{"compound": "a-HfO2 (6.7 OH/nm²)", "system": "reaction O-[C3H9Si]* + Hf(OtBu)4 → O-Hf(OtBu)3* + [C3H9Si]OtBu (Hf(OtBu)4 = tetrakis(tert-butoxo)hafnium) at a full inhibitor layer of (dimethylamino)trimethylsilane (bound by SiMe3(NMe2) + H* → SiC3H9* + C2H7N; 2.5 per nm²), less one molecule per cell,, supercell area of 1.19 nm²", "method": "r2SCAN+rVV10", "remark": "an unconfirmed saddle; one patch of a glass that a learned potential made", "shorter reacting Si–O bond distance at the saddle point [angstrom]": 1.79, "longer active Si-O distance in the transition state [angstrom]": 2.20, "shorter reacting Hf–O bond distance at the saddle point [angstrom]": 2.08, "longer active Hf-O distance in the transition state [angstrom]": 2.28}
{"compound": "a-SiO2 (4.1 OH/nm²)", "system": "reaction O-[C4H12NSi]* + MoOCl4 → O-MoCl4(O[C4H12NSi])* at a full inhibitor layer of bis(dimethylamino)dimethylsilane (bound by SiMe2(NMe2)2 + H* → SiC4H12N* + C2H7N; 2.1 per nm²), supercell area of 1.45 nm²", "method": "r2SCAN+rVV10", "remark": "one patch of a glass that a learned potential made; the slab has a lower form", "shorter reacting Si–O bond distance at the saddle point [angstrom]": 1.69, "longer active Si-O distance in the transition state [angstrom]": 2.10, "Mo–O distance of the forming or breaking bond in the activated complex [angstrom]": 2.44}